DFT results

crystal & space group & theory & remark & alloy formation enthalpy from the Fm-3m parent compounds CaO and FeO [meV per atom] \\
\hline
CaFeO2 & P4/mmm, #123 & rSCAN & doubtful: it includes the strain energy of another functional's geometry & 148.2 \\